## SrHOCl (P63mc)
DFT (r2SCAN) results
ΔHf: -2.35 eV atom⁻¹

## Ni3Sn-type La3Al
DFT (PBEsol) results
ΔHf: -0.22 eV atom⁻¹

## AgAu3In (C2/c)
hybrid DFT (HSE06) results
ΔHf: -0.13 eV atom⁻¹

## RbCdSbBr5Cl (P1)
DFT (r2SCAN) results
ΔHf: -1.26 eV atom⁻¹

## PbZnO2 (P4mm)
rev-vdW-DF2 results
ΔHf: -1.20 eV atom⁻¹

## Mg4PtPdGe2 (P-6m2)
r²SCAN+SOC results
remark: doubtful: it includes the strain energy of another functional's geometry
ΔHf: -0.51 eV atom⁻¹

## SnSiN2 (Ima2)
DFT (PBEsol) results
ΔHf: -0.58 eV atom⁻¹

## ZnInGeAs3 (Cm)
DFT (r2SCAN) results
ΔHf: -0.26 eV atom⁻¹

## Ti8ZnSb2 (C2/m)
DFT (r2SCAN) results
ΔHf: -0.28 eV atom⁻¹

## CaNiSi2 (P63/mmc)
rMS-RPBEl results
remark: doubtful: it includes the strain energy of another functional's geometry
ΔHf: -0.50 eV atom⁻¹

## Zr4GaC (P4/mcc)
DFT (r2SCAN) results
ΔHf: -0.40 eV atom⁻¹

## HfNH (F-43m)
DFT (LDA) results
remark: doubtful: it includes the strain energy of another functional's geometry
ΔHf: -1.43 eV atom⁻¹

## β-MgMoO4 (C2/m)
DFT (LDA) results
remark: doubtful: it includes the strain energy of another functional's geometry
ΔHf: -2.62 eV atom⁻¹
experiment: formation enthalpy -329.9 kcal/mol (298 K)

## KSrBr3 (R-3)
hybrid DFT (HSE06) results
ΔHf: -2.20 eV atom⁻¹

## BaMgO2 (P3121)
DFT (LDA) results
ΔHf: -2.89 eV atom⁻¹

## BaPb3V2O8 (Amm2)
DFT (r2SCAN) results
ΔHf: -2.08 eV atom⁻¹